When Te3ThTl2 (C2/m) is calculated with the study of doping limits (r2SCAN+rVV10, against HSE06's band edges), the E_C − E_F at the n-type doping limit is 0.44 eV and the p-type pinning level E_pin − E_VBM is -0.20 eV.

We ran the study of doping limits (r2SCAN+rVV10, against HSE06's band edges) on chalcopyrite ZnSnAs2 (I-42d) and found that its E_C − E_F at the n-type doping limit is -0.28 eV and its p-type pinning level E_pin − E_VBM is -0.28 eV.

We ran the study of doping limits (r2SCAN+rVV10, against HSE06's band edges) on CuLi2Sb (F-43m) and found that its E_C − E_F at the n-type doping limit is 1.53 eV and its p-type pinning level E_pin − E_VBM is -2.02 eV.

We ran the study of doping limits (r2SCAN, against HSE06's band edges) on Mg2S4Sn (Pnma) and found that its E_C − E_F at the n-type doping limit is 0.55 eV and its p-type pinning level E_pin − E_VBM is 0.95 eV.

When GeLi2O4Zn (Pc) is calculated with the study of doping limits (r2SCAN, against HSE06's band edges), the E_C − E_F at the n-type doping limit is 0.55 eV and the p-type pinning level E_pin − E_VBM is 1.74 eV.

We ran the study of doping limits (r2SCAN+rVV10, against HSE06's band edges) on BeHgTe2 (I-42d) and found that its E_C − E_F at the n-type doping limit is 0.79 eV and its p-type pinning level E_pin − E_VBM is -0.54 eV.

We ran the study of doping limits (r2SCAN+rVV10, against HSE06's band edges) on OSb2Se2 (C2/m) and found that its E_C − E_F at the n-type doping limit is -0.05 eV and its p-type pinning level E_pin − E_VBM is 0.61 eV.

We ran the study of doping limits (r2SCAN+rVV10, against HSE06's band edges) on Cl6Pb4Te (Imm2) and found that its E_C − E_F at the n-type doping limit is 0.58 eV and its p-type pinning level E_pin − E_VBM is 1.15 eV.

When half-Heusler LiMgSb (F-43m) is calculated with the study of doping limits (r2SCAN, against HSE06's band edges), the E_C − E_F at the n-type doping limit is 0.13 eV and the p-type pinning level E_pin − E_VBM is 0.12 eV.

When Al2SiTe (I-42d) is calculated with the study of doping limits (r2SCAN+rVV10, against HSE06's band edges), the E_C − E_F at the n-type doping limit is 0.04 eV, the p-type pinning level E_pin − E_VBM is 0.50 eV and the max(n-type doping limit below CBM, p-type doping limit above VBM) is 0.50 eV.

We ran the study of doping limits (r2SCAN, against HSE06's band edges) on CdO6Sb2 (P-31m) and found that its E_C − E_F at the n-type doping limit is -1.10 eV and its p-type pinning level E_pin − E_VBM is 1.70 eV.

When CsNaTiO3 (Cmcm) is calculated with the study of doping limits (r2SCAN, against HSE06's band edges), the E_C − E_F at the n-type doping limit is 0.20 eV, the p-type pinning level E_pin − E_VBM is 0.93 eV and the lower of the n-type and p-type doping limits is 0.20 eV.

When BC4LiN4 (P-43m) is calculated with the study of doping limits (r2SCAN, against HSE06's band edges), the E_C − E_F at the n-type doping limit is 1.35 eV.

When CuPS (Pnma) is calculated with the study of doping limits (r2SCAN+rVV10, against HSE06's band edges), the E_C − E_F at the n-type doping limit is -0.14 eV and the p-type pinning level E_pin − E_VBM is -1.56 eV.

We ran the study of doping limits (r2SCAN, against HSE06's band edges) on InLiMg2Te4 (I-42m) and found that its E_C − E_F at the n-type doping limit is 0.75 eV, its p-type pinning level E_pin − E_VBM is 0.85 eV and its lower of the n-type and p-type doping limits is 0.75 eV.

When CuPt-ordered GaAlAs2 (R3m) is calculated with the study of doping limits (r2SCAN, against HSE06's band edges), the E_C − E_F at the n-type doping limit is -0.34 eV and the p-type pinning level E_pin − E_VBM is -0.52 eV.